Calculated properties

HgZn₂S₂Te (P3m1) by Stillinger-Weber (force field) (remark: without LO-TO splitting) -> top optical phonon 442 cm-1
FeTi2Te4 (C2/m) by PET-OMat-S (machine-learned potential) (remark: without LO-TO splitting) -> top optical phonon 247 cm-1
Hf₃Ti₃GeSi₂ (P6̄2m) by hybrid DFT (HSE06) (remark: without LO-TO splitting) -> top optical phonon 361 cm-1
ScBi₄Se₇ (P3̄m1) by GFN1-xTB (tight binding) (remark: without LO-TO splitting) -> top optical phonon 234 cm-1
Sc₈AsP₃Te₄ (R3̄m) by PET-OMAD-S (machine-learned potential) (remark: without LO-TO splitting) -> top optical phonon 339 cm-1
W2MnPd9 (P4/mmm) by PET-OMat-S (machine-learned potential) (remark: without LO-TO splitting) -> top optical phonon 206 cm-1
MnTiCl₆ (R3̄) by DFT-PBEsol (remark: without LO-TO splitting) -> top optical phonon 320 cm-1
IrCu4Ag (P3m1) by MACE-MPA-0 (machine-learned potential) (remark: without LO-TO splitting) -> top optical phonon 226 cm-1
ordered Mg₀.₈Cd₀.₂S₀.₈Te₀.₂ (I4/m) by SevenNet-l3i5 (machine-learned potential) (remark: without LO-TO splitting) -> top optical phonon 276 cm-1
Sc8Au6ZnIn (C2/m) by PET-OMAD-S (machine-learned potential) (remark: without LO-TO splitting) -> top optical phonon 240 cm-1
W2IrPt (Pmmm) by DFT-PBEsol (remark: without LO-TO splitting) -> top optical phonon 202 cm-1
ordered Al₀.₈Ga₀.₂As (I4̄) by PET-OMat-S (machine-learned potential) (remark: without LO-TO splitting) -> top optical phonon 347 cm-1
WRuCu (I4mm) by SG4 (remark: without LO-TO splitting) -> top optical phonon 237 cm-1
Mg₃Mn₃Se₂Te₄ (P3m1) by MACE-MPA-0 (machine-learned potential) (remark: without LO-TO splitting) -> top optical phonon 280 cm-1
Ta₂Co₇ (C2/m) by DFT-PBEsol (remark: doubtful: it relaxed to a cell whose proportions differ from the given one's by over 8%; without LO-TO splitting) -> top optical phonon 419 cm-1
ordered Hf₀.₈Zr₀.₂Ir (P4/mmm) by PET-OMat-S (machine-learned potential) (remark: without LO-TO splitting) -> top optical phonon 181 cm-1